1. trigonal Ta2ScO6 (P321, no. 150): DFT-r2SCAN average volume per atom 11.5 Å^3/atom
2. monoclinic ordered YTe0.2Se0.8 (C2/m, no. 12): r2SCAN+rVV10 average volume per atom 24.6 Å^3/atom
3. orthorhombic RhEu3 (Pnma, no. 62): DFT-r2SCAN average volume per atom 30.8 Å^3/atom
4. monoclinic Y5Ge2O12 (C2/m, no. 12): DFT-r2SCAN average volume per atom 12.7 Å^3/atom
5. monoclinic Ta3ScN6 (P21/m, no. 11): DFT-r2SCAN average volume per atom 10.9 Å^3/atom
6. tetragonal Sc4Si2N (I4/mmm, no. 139): DFT-r2SCAN average volume per atom 18.0 Å^3/atom
7. monoclinic GaMg2SbN4 (Pc, no. 7): DFT-HSE06 average volume per atom 12.8 Å^3/atom
8. orthorhombic In4La (Imma, no. 74): r2SCAN+rVV10 average volume per atom 26.2 Å^3/atom